DFT results

crystal & space group & case & theory & result \\
\hline
Ru3Rh & P-6m2 & - & SCAN+rVV10 & average DOS within approximately ±0.4 eV of the Fermi level 0.879 states/eV per atom \\
Pd8In2Bi & P4/mmm & neutral indium vacancy, 33-atom cell & DFT (PBEsol) & average DOS within approximately ±0.4 eV of the Fermi level 0.669 states/eV per atom \\
In5N3P2 & Cm & mercury-on-indium substitution (site 3 of 5), 1 in 15 & BEEF-vdW & average DOS within approximately ±0.4 eV of the Fermi level 0.138 states/eV per atom \\
MgV2Ga4 & I4/mmm & neutral magnesium vacancy, 28-atom cell & HSE06 hybrid DFT & average DOS within approximately ±0.4 eV of the Fermi level 0.333 states/eV per atom \\
CuAl2-type iron digermanide & - & hafnium-on-iron substitution, 1 in 8 & WC & average DOS within approximately ±0.4 eV of the Fermi level 0.558 states/eV per atom; degree of spin polarisation around EF -28.62 %; largest single-site spin moment (m_max) 1.712 Bohr magnetons \\
CaAuBi & Cmc21 & magnesium-on-gold substitution, 1 in 8 & optPBE-vdW & average DOS within approximately ±0.4 eV of the Fermi level 0.295 states/eV per atom \\
PtAg4 & R-3m & gold-on-silver substitution (next to 12 Ag), 1 in 28 & r2SCAN+SOC & average DOS within approximately ±0.4 eV of the Fermi level 0.321 states/eV per atom \\
Zr6InAl & Pm-3 & hafnium-on-zirconium substitution, 1 in 24 & DFT (PBEsol) & average DOS within approximately ±0.4 eV of the Fermi level 1.103 states/eV per atom \\
V4GaC2 & Cmcm & indium-on-gallium substitution, 1 in 6 & DFT (PBEsol) & average DOS within approximately ±0.4 eV of the Fermi level 0.652 states/eV per atom \\
LaAg2Sn2 & I4/mmm & - & HISS & average DOS within approximately ±0.4 eV of the Fermi level 0.215 states/eV per atom \\
BaPdAg2Ga4 & R-3m & copper-on-palladium substitution, 1 in 4 & r2SCAN meta-GGA & average DOS within approximately ±0.4 eV of the Fermi level 0.378 states/eV per atom \\
tungsten digermanide & I4/mmm & silicon-on-germanium substitution, 1 in 18 & r2SCAN+SOC & average DOS within approximately ±0.4 eV of the Fermi level 0.220 states/eV per atom \\